DFT results

| compound | space group | functional | remark | net magnetic moment μ [μB/atom] |
|---|---|---|---|---|
| tetragonal lutetium scandium tungsten nitride Lu2Sc4WN8 | P-4m2 | r²SCAN | - | 0.00 |
| La2Os3Rh | P63/mmc | r²SCAN | - | 0.00 |
| orthorhombic neptunium sesquitelluride (Np2Te3) | Pnma | r2SCAN+rVV10 | - | 1.60 |
| trigonal manganese aluminum rhenium oxide MnAlReO7 | P-3 | r2SCAN+U+rVV10 | the magnetic order is undecided | 0.30 |
| Sc15InHfSi15O56 | C2 | r²SCAN | - | 0.00 |
| TiPd2CuIn2 | P-3m1 | HSE | - | 0.00 |
| orthorhombic actinium silver sulfide Ac2AgS | Cmcm | r2SCAN+rVV10 | - | 0.00 |
| Rb3Sr5Ru4MoRe3O32 | P-4 | r²SCAN | - | 0.00 |